1. cubic Nb (#229), substitutional Mn on the Nb site at the 1/2⟨111⟩ screw dislocation, Burgers vector 1/2⟨111⟩, line along ⟨111⟩, one defect per 8.5 Å of line: DFT-PBEsol distance from Mn to its nearest atom (at the core) 2.63 Å, Löwdin charge of Mn (at the core) 0.33 e, distance of its best site from the core's centre 8.9 Å, excess Voronoi volume of its best site in the clean core -0.6 %
2. cubic Rh (#225), substitutional Mn (Rh site) at the 1/2⟨110⟩ dislocation of 60° character, Burgers vector 1/2⟨110⟩, line along ⟨110⟩, glide plane (111), one defect per 8.0 Å of line: DFT-PBEsol distance from Mn to its nearest atom (in the bulk) 2.65 Å, Löwdin charge of Mn (in the bulk) 0.50 e, Hirshfeld moment of Mn (in the bulk) 2.68 μB
3. Co (P63/mmc), Mn on Co's site at the prismatic ⟨a⟩ edge dislocation, Burgers vector 1/3⟨11-20⟩, line along [0001], glide plane (1-100), one defect per 8.2 Å of line: RPBE distance from Mn to its nearest atom (at the core) 2.5 Å, Löwdin charge of Mn (at the core) 0.33 e, distance of its best site from the core's centre 1.4 Å, excess Voronoi volume of its best site in the clean core 18.3 %
4. GaN (P63mc), Mn on Ga's site at the threading mixed (a+c) dislocation, Burgers vector 1/3⟨11-23⟩, line along [0001], glide plane (1-100), lowest core structure found, one defect per 10.4 Å of line: DFT-r2SCAN distance from Mn to its nearest atom (at the core, charge 0) 1.84 Å, Löwdin charge of Mn (at the core, charge 0) 1.33 e, Hirshfeld moment of Mn (at the core, charge 0) 3.53 μB, distance of its best site from the core's centre (charge 0) 4.3 Å, excess Voronoi volume of its best site in the clean core (charge 0) 8.5 %
5. Ta (Im-3m), Mn on Ta's site at the 1/2⟨111⟩ screw dislocation, Burgers vector 1/2⟨111⟩, line along ⟨111⟩, one defect per 8.5 Å of line: DFT-PBEsol distance from Mn to its nearest atom (at the core) 2.64 Å, Löwdin charge of Mn (at the core) 0.35 e, distance of its best site from the core's centre 5.8 Å, excess Voronoi volume of its best site in the clean core -0.3 %
6. Mo (Im-3m), Mn on Mo's site at the 1/2⟨111⟩ 71° mixed dislocation, Burgers vector 1/2⟨111⟩, line along ⟨111⟩, glide plane (110), one defect per 8.1 Å of line: DFT-PBEsol distance from Mn to its nearest atom (in the bulk) 2.7 Å, Löwdin charge of Mn (in the bulk) 0.42 e, Hirshfeld moment of Mn (in the bulk) 2.09 μB